α-quartz SiO2 in P3221, F on O's site next to a vacancy of O, net spin 1 μB at charge +2 and 0 μB at charge +1, in a metastable form at charge +1 by HISS (remark: one charge is never the lowest (negative U); the pair isn't bound at some charges; such values missed their lab check) -> E_rel (q = +2, from the q = +1 geometry) 1.75 eV, S (q = +2, from the q = +1 geometry) 39, energy of the effective phonon mode at charge +2, 1D configuration coordinate for the +2/+1 transition 40 meV, E_rel (q = +1, from the q = +2 geometry) 1.99 eV, S (q = +1, from the q = +2 geometry) 55, energy of the effective phonon mode at charge +1, 1D configuration coordinate for the +2/+1 transition 32 meV
monoclinic HfO2 in P21/c, C on O's site next to Ti on Hf's site, charge +1, spin 1/2, on the O site with 3 Hf at a mean 2.08 Å, about C1 symmetry, nucleus: Ti with 1 C at 1.96 Å and 6 O at 1.99 to 2.23 Å, part of the defect, 1.96 Å from the atom with the most spin by r2SCAN on HSE06 geometries (remark: not checked against measurements; this charge is never the stable one) -> CQ(⁴⁷Ti) -30.8 MHz